Calculated properties

[WC] TaRhCo in P6_3/mmc (remark: doubtful: it includes the strain energy of another functional's geometry): formation energy = -0.39 eV per atom
[SevenNet-l3i5 (machine-learned potential)] silicon carbide in P4_2/mnm: formation energy = -0.22 eV per atom [observed: SiC (phase not stated): formation enthalpy = -65.29 kJ/mol (298.15 K)]
[r2SCAN] HfZrRh6 in P4/mmm: formation energy = -0.76 eV per atom
[rev-vdW-DF2] TeSe2 in R-3m: formation energy = 0.00 eV per atom
[LDA] In3AlP2As2 in R3m (remark: doubtful: it includes the strain energy of another functional's geometry): formation energy = -0.27 eV per atom
[WC] Sn2GeSi5 in P3m1 (remark: doubtful: it includes the strain energy of another functional's geometry): formation energy = 0.14 eV per atom
[HSE06] Mg2Bi2O7 in C2/m: formation energy = -1.33 eV per atom
[HSE06] Li6NI3 in P-3m1: formation energy = -0.95 eV per atom
[PBEsol] AgPt2Zn2Ga2 in R-3m: formation energy = -0.41 eV per atom
[AM05] Ag2ZrCl6 in R-3: formation energy = -1.13 eV per atom
[HSE06] Sn2HfGeN4 in Cm: formation energy = -0.29 eV per atom
[BEEF-vdW] Ta2CoAl3 in R-3m: formation energy = -0.41 eV per atom
[LDA] Ge5SSe3Te in R3m (remark: doubtful: it includes the strain energy of another functional's geometry): formation energy = -0.18 eV per atom
[AM05] Nb2Co3Rh3 in Fmmm (remark: doubtful: it includes the strain energy of another functional's geometry): formation energy = -0.31 eV per atom
[r2SCAN] Pb4CdTe5 in I4/m: formation energy = -0.48 eV per atom
[HSE06] FrCsTiCl6 in F-43m: formation energy = -1.99 eV per atom